## tantalum platinum silicide (TaPtSi) (#62), (001) biaxial strain, ε = +1.5%
r2SCAN+D3(BJ)-ATM+SOC results
density of states within about 0.4 eV of the Fermi level: 0.473 states/eV per atom
energy relative to the unstrained cell: 7.508 meV/atom
mean in-plane stress, positive in tension: 5.325 GPa

## Mn1 S2 Te1 (#166), (0001) biaxial strain, ε = +2%
r²SCAN results
density of states within about 0.2 eV of the Fermi level: 0.557 states/eV per atom
mean Fermi velocity: 4.757 10⁵ m/s
spin polarisation near the Fermi level: 46.02 %
largest spin moment on one atom: 4.072 μB

## C1 Ge1 Si6 Sn4 (#1), (010) biaxial strain, ε = -1%
r²SCAN results
lattice constant a: 5.578 Å
lattice constant b: 6.903 Å
lattice constant c: 7.939 Å
density: 4.548 g/cm³
mean distance to the nearest neighbour: 2.269 Å
shortest distance from Sn to its first shell of neighbours: 2.514 Å

## Ba-Co-Au compound Ba4CoAu (#12), constrained to the Ba4PtAu lattice
PBEsol results
shear modulus (Hill average): 5.36 GPa
Young's modulus (Hill average): 13.53 GPa
Poisson's ratio (Hill average): 0.262
longitudinal speed of sound in a polycrystal: 1.830 km/s
transverse speed of sound in a polycrystal: 1.039 km/s
elastic Debye temperature: 96.77 K

## Co-Pd compound Co4Pd (#139), (100) biaxial strain, ε = -0.75%
PBEsol results
lattice constant c: 17.14 Å
density: 10.08 g/cm³
mean distance to the nearest neighbour: 2.429 Å
shortest distance from Co to its first shell of neighbours: 2.399 Å
longest distance from Co to its first shell of neighbours: 2.621 Å
strain normal to the (100) plane: 0.551 %

## ordered GaTe0.5S0.5 (#187), ordered, space group P3m1, 0% unlike pairs
HSE06+D3 results
volume: 26.2 Å³ per atom

## Cu-Ni-Au compound Cu9Ni2Au (#123)
MACE-MPA-0 (machine-learned potential) results
volume: 12.4 Å³ per atom

## hafnium titanium molybdenum sulfide (HfTi3MoS10) (#156)
rev-vdW-DF2 results
density: 4.296 g/cm³
mean distance to the nearest neighbour: 2.445 Å
lattice constant a: 3.404 Å
lattice constant c: 28.45 Å
mean distance from the S site to its 3 nearest neighbours: 2.446 Å

## C2H6Br2SSe (#14), P = 1 GPa
DD-r2SCANH results
calculated band gap: 4.12 eV

## Dy-Ag-Cu compound DyAgCu4 (#216), (111) biaxial strain, ε = -2%
PBEsol+SOC results
largest spin moment on one atom: 4.610 μB
largest orbital moment on one atom, in size: 2.970 μB

## Pd-Ag-Al compound Pd4Ag3Al (#139)
r²SCAN results
volume: 15.6 Å³ per atom

## CaAg2 (Imma), +2% biaxial strain in the (001) plane
mBEEF results
remark: doubtful: the k-mesh, or the interpolation on it, may be too coarse
density of states within about 0.2 eV of the Fermi level: 0.380 states/eV per atom